Simulation summary

tetragonal Ba1 Bi1 F2 Sr1 [I4mm] by r²SCAN+rVV10 -> unscreened plasma energy of the conduction electrons 4.07 eV, smallest eigenvalue of the unscreened plasma frequency tensor 0.04 eV, ħω of the lowest plasmon 2.37 eV, onset of interband transitions 3.50 eV, extent of the optically clear region above the plasmon energy 1.13 eV, total solar absorptance of an opaque surface 48 %
rhombohedral Cu2 Ge2 La1 Mg2 [R-3m] by r2SCAN -> unscreened plasma energy of the conduction electrons 3.71 eV, ħω of the lowest plasmon 14.07 eV, total solar absorptance of an opaque surface 52 %, visible light transmission (VLT) through a 10 nm film 31 %, width of the hyperbolic region 0.00 eV, average interband ε₂ between 800 and 2500 nm 13
orthorhombic Pt1 Rh5 Ti2 [Pbam] by r2SCAN -> unscreened plasma energy of the conduction electrons 5.37 eV, smallest eigenvalue of the unscreened plasma frequency tensor 5.14 eV, ħω of the lowest plasmon 9.69 eV, total solar absorptance of an opaque surface 34 %, visible light transmission (VLT) through a 10 nm film 9 %, width of the hyperbolic region 0.00 eV
Ba4SrNb3O12 [Im-3m] by r2SCAN -> unscreened plasma energy of the conduction electrons 1.58 eV, ħω of the lowest plasmon 0.76 eV, extent of the optically clear region above the plasmon energy 0.37 eV, total solar absorptance of an opaque surface 86 %, visible light transmission (VLT) through a 10 nm film 95 %, average interband ε₂ between 800 and 2500 nm 0.59
tetragonal Al1 Ru2 Si1 [P4/mmm] by r2SCAN -> unscreened plasma energy of the conduction electrons 6.65 eV, smallest eigenvalue of the unscreened plasma frequency tensor 6.39 eV, ħω of the lowest plasmon 1.73 eV, extent of the optically clear region above the plasmon energy 0.00 eV, total solar absorptance of an opaque surface 43 %, visible light transmission (VLT) through a 10 nm film 51 %
monoclinic Cu1 Fe1 P6 [C2/m] by r2SCAN -> unscreened plasma energy of the conduction electrons 2.13 eV, smallest eigenvalue of the unscreened plasma frequency tensor 1.57 eV, total solar absorptance of an opaque surface 53 %, visible light transmission (VLT) through a 10 nm film 25 %, width of the hyperbolic region 0.00 eV, average interband ε₂ between 800 and 2500 nm 19
tetragonal Ir1 Rh1 Sn1 Zr1 [I-4m2] by r2SCAN -> unscreened plasma energy of the conduction electrons 2.20 eV, smallest eigenvalue of the unscreened plasma frequency tensor 1.51 eV, ħω of the lowest plasmon 16.40 eV, total solar absorptance of an opaque surface 47 %, visible light transmission (VLT) through a 10 nm film 19 %, width of the hyperbolic region 0.00 eV
MoPt2GeSi2 [Pmc21] by r2SCAN -> unscreened plasma energy of the conduction electrons 3.49 eV, smallest eigenvalue of the unscreened plasma frequency tensor 2.59 eV, ħω of the lowest plasmon 20.42 eV, total solar absorptance of an opaque surface 54 %, visible light transmission (VLT) through a 10 nm film 26 %, width of the hyperbolic region 0.00 eV